Crystal & Case & Functional & Remark & Result \\
\hline
S adsorbed on clean Mo(100), coverage 7.6 nm⁻² & reaction H2S(g) → S(surface) + H2(g), A = 0.79 nm² per surface cell & rev-vdW-DF2//r²SCAN+rVV10 & r2SCAN+rVV10 missed its lab check; r2SCAN+rVV10's magnetism here may be an artefact & average reaction energy from zero to this coverage -2.97 eV \\
initially bare MgO(100), after replacing 2.8 O per nm² by 2 Cl each & reaction O(surface) + 2 HCl(g) → 2 Cl(surface) + H2O(g), 1.41 nm² cell & HSE06//r²SCAN+rVV10 & not checked against measurements; a rebuilt layer, which a real surface needn't reach & average reaction energy from zero to this coverage -1.06 eV; average reaction energy from 0.7 per nm² to this coverage -1.16 eV \\
hydroxylated monoclinic HfO2(-111), with 2.3 terminal OH and 2.3 bridging OH per nm², after adsorbing 0.8 HF per nm² & reaction HF(g) → HF(surface, split or whole), 1.31 nm² cell & r²SCAN+rVV10 & not checked against measurements & average reaction energy from zero to this coverage -2.04 eV \\
H-saturated Si(110) (one H bonded to each top Si atom) after 3.2 H per nm² has been adsorbed & reaction H(g) → H(surface), A = 1.25 nm² per surface cell & rev-vdW-DF2//r²SCAN+rVV10 & r2SCAN+rVV10 missed its lab check on metals; a rebuilt layer, which a real surface needn't reach & average reaction energy from zero to this coverage -2.33 eV \\
fluorinated bixbyite In2O3(111), with 3.4 bridging F per nm², after replacing 1.1 O per nm² by 2 F each & reaction O(surface) + F2(g) → 2 F(surface) + 1/2 O2(g), 1.78 nm² cell & HSE06//r²SCAN+rVV10 & not checked against measurements & average reaction energy from zero to this coverage -4.39 eV \\
a-TiO$_2$(101) (a = anatase), initially bare, with 3.4 O per nm² each replaced by 2 Cl & reaction O(surface) + 2 HCl(g) → 2 Cl(surface) + H2O(g), A = 1.16 nm² per surface cell & rev-vdW-DF2//r²SCAN+rVV10 & not checked against measurements & average reaction energy from zero to this coverage -0.78 eV; average reaction energy from 2.6 per nm² to this coverage -0.41 eV \\
otherwise bare (10-10) surface of β-Si$_3$N$_4$ with 4.5 Cl adatoms per nm² & reaction 1/2 Cl2(g) → Cl(surface), A = 1.32 nm² per surface cell & HSE06//r²SCAN+rVV10 & not checked against measurements; a rebuilt layer, which a real surface needn't reach & average reaction energy from zero to this coverage -2.51 eV; average reaction energy from 3.0 per nm² to this coverage -1.39 eV \\
Cl adsorbed on clean Al(100), coverage 6.3 nm⁻² & reaction 1/2 Cl2(g) → Cl(surface), A = 1.27 nm² per surface cell & rev-vdW-DF2//r²SCAN+rVV10 & r2SCAN+rVV10 missed its lab check; a rebuilt layer, which a real surface needn't reach & average reaction energy from zero to this coverage -2.24 eV; average reaction energy from 3.1 per nm² to this coverage -2.27 eV \\
GaN (0001) face bearing H$_2$O on one in four first-layer Ga atoms and OH on all the others, once F has displaced 8.6 OH/nm² & reaction OH(surface) + 1/2 F2(g) → F(surface) + 1/2 O2(g) + 1/2 H2(g), A = 1.05 nm² per surface cell & rev-vdW-DF2//r²SCAN+rVV10 & not checked against measurements; the polar slab has an unscreened field; the starting surface has a lower form & average reaction energy from zero to this coverage -0.46 eV \\
initially bare diamond(100), with symmetric dimers (2×1), after adsorbing 23.7 F per nm² & reaction F(g) → F(surface), 1.01 nm² cell & RPBE//r²SCAN+rVV10 & r2SCAN+rVV10 missed its lab check on metals; a rebuilt layer, which a real surface needn't reach; r2SCAN+rVV10's magnetism here may be an artefact & average reaction energy from zero to this coverage -3.67 eV \\
F-terminated α-cristobalite SiO$_2$(101) surface (4.9 F/nm²) after adsorption of 1.2 HF molecules per nm² & reaction HF(g) → HF(surface, split or whole), A = 1.63 nm² per surface cell & HSE06//r²SCAN+rVV10 & not checked against measurements; a rebuilt layer, which a real surface needn't reach & average reaction energy from zero to this coverage -0.31 eV; average reaction energy from 0.6 per nm² to this coverage -0.32 eV \\
Ir(111), with a quarter layer of O in fcc hollows (2×2), after adsorbing 11.8 Cl per nm² & reaction 1/2 Cl2(g) → Cl(surface), 1.02 nm² cell & r²SCAN+rVV10 & this method missed its lab check; a rebuilt layer, which a real surface needn't reach; r2SCAN+rVV10's magnetism here may be an artefact & average reaction energy from zero to this coverage -1.14 eV; average reaction energy from 7.9 per nm² to this coverage -0.60 eV \\
initially bare monoclinic ZrO2(-111), after replacing 6.8 O per nm² by 2 Br each & reaction O(surface) + 2 HBr(g) → 2 Br(surface) + H2O(g), 1.33 nm² cell & HSE06//r²SCAN+rVV10 & not checked against measurements; a rebuilt layer, which a real surface needn't reach & average reaction energy from zero to this coverage -0.48 eV; average reaction energy from 5.3 per nm² to this coverage 0.33 eV \\
N adsorbed on clean Ru(0001), coverage 1.3 nm⁻² & reaction 1/2 N2(g) → N(surface), A = 0.76 nm² per surface cell & rev-vdW-DF2//r²SCAN+rVV10 & r2SCAN+rVV10 missed its lab check & average reaction energy from zero to this coverage -1.26 eV \\
initially bare Pt(111), after adsorbing 3.7 Br per nm² & reaction HBr(g) → Br(surface) + 1/2 H2(g), 0.80 nm² cell & r²SCAN+rVV10 & this method missed its lab check; r2SCAN+rVV10's magnetism here may be an artefact & average reaction energy from zero to this coverage -1.16 eV \\
wurtzite ZnO(10-10) slab with 1.5 hydrogen atoms adsorbed per square nanometer of its initially bare face & reaction H(g) → H(surface), A = 1.34 nm² per surface cell & rev-vdW-DF2//r²SCAN+rVV10 & not checked against measurements & average reaction energy from zero to this coverage -2.68 eV \\
initially bare Si0.5Ge0.5(100), with buckled dimers (p(2×2)), after adsorbing 0.8 HF per nm² & reaction HF(g) → HF(surface, split or whole), 1.23 nm² cell & (RPA+rSE)@PBEsol//r²SCAN+rVV10 & r2SCAN+rVV10 missed its lab check on metals; one random arrangement of the alloy & average reaction energy from zero to this coverage -2.71 eV \\
O adsorbed on clean Cu(110), coverage 5.6 nm⁻² & reaction 1/2 O2(g) → O(surface), A = 0.72 nm² per surface cell & r²SCAN+rVV10 & this method missed its lab check; a rebuilt layer, which a real surface needn't reach & average reaction energy from zero to this coverage -2.20 eV; average reaction energy from 2.8 per nm² to this coverage -2.36 eV \\
OH-passivated 4H-SiC(0001) (one ligand per surface Si) with 3.1 Si–OH sites per nm² converted to Si–Cl & reaction OH(surface) + HCl(g) → Cl(surface) + H2O(g), A = 0.98 nm² per surface cell & RPBE//r²SCAN+rVV10 & r2SCAN+rVV10 missed its lab check on metals; on the hexagonally stacked one of this polytype's two terraces; the starting surface has a lower form & average reaction energy from zero to this coverage 0.51 eV; average reaction energy from 1.0 per nm² to this coverage 0.53 eV \\
rearranged form of fluorinated β-Ga2O3(010), with terminal F and bridging F, after replacing 2.2 O per nm² by 2 F each & reaction O(surface) + F2(g) → 2 F(surface) + 1/2 O2(g), A = 1.37 nm² per surface cell & r²SCAN+rVV10 & not checked against measurements; a rebuilt layer, which a real surface needn't reach & average reaction energy from zero to this coverage -4.16 eV \\
(010)-oriented NiSi (Pnma axes, b shortest) with 14.2 chlorine atoms per square nanometer adsorbed on its previously bare surface & reaction HCl(g) → Cl(surface) + 1/2 H2(g), A = 1.13 nm² per surface cell & RPBE//r²SCAN+rVV10 & not checked against measurements; a rebuilt layer, which a real surface needn't reach; the starting surface has a lower form & average reaction energy from zero to this coverage -0.42 eV \\
rearranged hydroxyl-terminated (OH) hexagonal La$_2$O$_3$(0001) slab in which Br atoms replace 5.0 OH groups per nm² & reaction OH(surface) + 1/2 Br2(g) → Br(surface) + 1/2 O2(g) + 1/2 H2(g), A = 1.20 nm² per surface cell & r²SCAN+rVV10 & not checked against measurements; a rebuilt layer, which a real surface needn't reach & average reaction energy from zero to this coverage 1.03 eV \\
hydroxylated rutile SnO2(110), with 4.7 terminal OH and 4.7 bridging OH per nm², after adsorbing 1.6 HCl per nm² & reaction HCl(g) → HCl(surface, split or whole), 1.29 nm² cell & rev-vdW-DF2//r²SCAN+rVV10 & not checked against measurements; sensitive to the slab's thickness & average reaction energy from zero to this coverage -1.07 eV; average reaction energy from 0.8 per nm² to this coverage -1.19 eV \\